{"compound": "Al1 Ge1 O3", "space_group": "P-31m", "method": "DFT-r2SCAN", "fixed-lattice temperature coefficient of the bandgap dE_g/dT around 300 K using r2SCAN phonons [meV/K]": -0.573}
{"compound": "Cu2HgSnTe4", "space_group": "I-42m", "method": "HSE06+D3", "computed minimum direct energy gap [eV]": 0.56, "computed band-gap energy (incl. SOC) [eV]": 0.29, "mass per unit volume [g/cc]": 6.90, "signed distance to the hull of all other phases (positive above) [meV per atom]": -8, "experimental value": "density = 6.81 g/cm³ (tetragonal, calculated from X-ray cell)"}
{"compound": "Ni3B", "space_group": "Pnma", "method": "r2SCAN+rVV10", "mass per unit volume [g/cc]": 8.55, "signed distance to the hull of all other phases (positive above) [meV per atom]": -14, "cohesive energy [eV/atom]": 5.50, "total density of states (TDOS) at E_F [per eV per atom]": 0.65, "experimental value": "density = 8.17 g/cm³ (298 K)"}
{"compound": "C1 Ga1 Hf3", "space_group": "Cmcm", "system": "interstitial N", "method": "DFT-r2SCAN", "binding energy of an extra nitrogen atom to the host lattice [eV]": 1.92, "effective volume of one added nitrogen atom [Å3]": 7.2, "net cell magnetic moment change ΔM for one added N atom [Bohr magnetons]": 0.00}
{"compound": "B2 La3 N5", "space_group": "P2_1/c", "method": "DFT-r2SCAN", "net spin moment [μB/atom]": 0.00}
{"compound": "Ra3 Sb4 (010) surface", "space_group": "Fdd2", "method": "r2SCAN+rVV10", "surface energy per unit area [J m-2]": 0.48}
{"compound": "scheelite-type BaWO4 (114) surface", "space_group": "I4_1/a", "method": "r2SCAN+rVV10", "surface energy per unit area [J m-2]": 0.69}
{"compound": "In31 P1 S16 Te32", "space_group": "Cm", "method": "HSEsol", "computed band-gap energy (incl. SOC) [eV]": 1.23, "mass per unit volume [g/cc]": 5.27, "signed distance to the hull of all other phases (positive above) [meV per atom]": 57}